Calculated properties

Crystal & Symmetry & Method & Result \\
\hline
Ba$_{4}$LaPu$_{3}$O$_{12}$ & C2/m & r²SCAN+U & heat of formation -3.33 eV atom⁻¹ \\
H$_{2}$S & I4$_{1}$/acd & r²SCAN+rVV10 & modulus of the sulfur nuclear quadrupole coupling e²Qq/h 38.8 MHz; highest S NQR frequency 20.6 MHz \\
Ca$_{2}$RuIrSi$_{2}$ & P$\bar{4}$m2 & DFT-r2SCAN & shear modulus of elasticity 56.3 GPa; tensile modulus 137 GPa; transverse contraction ratio 0.22; mass per unit volume 6.00 g/cm³; hydrostatic bulk modulus 72.2 GPa; universal anisotropy index (5G_V/G$_{R}$ + K$_{V}$/K$_{R}$ − 6) 1.3 \\
Na$_{4}$SeS & I4$_{1}$/amd & r²SCAN+rVV10 & hole effective mass in the ab plane 3.3 m₀; effective hole mass along the crystallographic c axis 2.9 m₀ \\
TmNi4As2 & P42/mnm & DFT-r2SCAN & electron occupation of the 5d subshell per thulium atom 2.4; electron occupation of the 3d subshell per nickel atom 8.9; centre of gravity of the occupied Ni 3d states with respect to the Fermi energy -2.02 eV; electron occupation of the 4s subshell per arsenic atom 1.5; centre of gravity of the occupied As 4s states with respect to the Fermi energy -12.61 eV; electron occupation of the 4p subshell per arsenic atom 3.8 \\
LaAu3Al4 & P4/mmm & DFT-r2SCAN & ε$_{2}$ at 3 eV excluding the intraband (Drude) term 13; ε$_{2}$ at 5 eV excluding the intraband (Drude) term 7.5 \\
Zr$_{2}$TiAgC & P4/mmm & DFT-r2SCAN & Drude plasma frequency 3.39 eV; rms Fermi velocity ⟨v_F²⟩^(1/2) 3.82 ×10⁵ m/s; ρ$_{0λ}$ product 17.1 ×10⁻¹⁶ Ω m²; lowest plasma frequency ω$_{p}$ 3.10 eV; ω$_{p}$,max 3.52 eV; electrical resistivity times electron mean free path (ρ·λ) for transport along the best axis 16.4 ×10⁻¹⁶ Ω m² \\
YCr(BO3)2 & R-3 & r²SCAN+U & electron occupation of the 4d subshell per yttrium atom 1.0; VBM-referenced center of mass of the occupied Y 4d partial DOS -3.95 eV; electron occupation of the 3d subshell per chromium atom 4.0; VBM-referenced center of mass of the occupied Cr 3d partial DOS -2.02 eV; electron occupation of the 2p subshell per boron atom 1.0; VBM-referenced center of mass of the occupied B 2p partial DOS -5.29 eV \\
SrMg$_{9}$In$_{3}$ & C2/m & DFT-r2SCAN & resistivity × MFP, worst axis 22.3 ×10⁻¹⁶ Ω m² \\
Rb$_{2}$CrBr$_{2}$Cl$_{2}$ & Cmce & r²SCAN+U+rVV10 & zz component of the Rb electric-field-gradient tensor in its principal axis system 0.033 ×10²¹ V/m²; Rb-site field-gradient asymmetry parameter 0.24; modulus of the rubidium nuclear quadrupole coupling e²Qq/h 0.106 MHz; highest Rb NQR frequency 0.053 MHz; zz component of the Cr electric-field-gradient tensor in its principal axis system -5.08 ×10²¹ V/m²; Cr-site field-gradient asymmetry parameter 0.21 \\
S2BrCl & P1 & r²SCAN+rVV10 & energy above the hull (EAH) 25 meV/atom; atomisation energy per atom 2.37 eV atom⁻¹; mass per unit volume 2.51 g/cm³ \\
NbRh$_{4}$Zn$_{3}$ & P4/mmm & DFT-r2SCAN & ε$_{2}$ at 0.5 eV excluding the intraband (Drude) term 34; ε$_{2}$ at 0.75 eV excluding the intraband (Drude) term 31; ε$_{2}$ at 1 eV excluding the intraband (Drude) term 26; ε$_{2}$ at 1.25 eV excluding the intraband (Drude) term 27; ε$_{2}$ at 1.5 eV excluding the intraband (Drude) term 26; ε$_{2}$ at 2 eV excluding the intraband (Drude) term 24 \\
K$_{4}$Pd(PO$_{4}$)$_{2}$ & C2/m & DFT-r2SCAN & electron occupation of the 3p subshell per potassium atom 6.0; VBM-referenced center of mass of the occupied K 3p partial DOS -12.11 eV; electron occupation of the 4d subshell per palladium atom 8.6; VBM-referenced center of mass of the occupied Pd 4d partial DOS -1.44 eV; electron occupation of the 3p subshell per phosphorus atom 1.1; VBM-referenced center of mass of the occupied P 3p partial DOS -5.27 eV \\
K3NbS4 & Pnma & r²SCAN+rVV10 & m$_{e}$*[100] 1.8 m₀; electron mass parallel to the c-axis 2.6 m₀; effective electron mass in the b direction 3.6 m₀ \\
LaCu$_{2}$Ga$_{2}$ & I4/mmm & DFT-r2SCAN & volume per atom 18.4 Å³ per atom \\
RbClO$_{2}$ & Cmcm & DFT-r2SCAN & 44 component of the elastic stiffness tensor in Voigt notation 8.1 GPa; 55 component of the elastic stiffness tensor in Voigt notation 5.7 GPa; 66 component of the elastic stiffness tensor in Voigt notation 12.3 GPa \\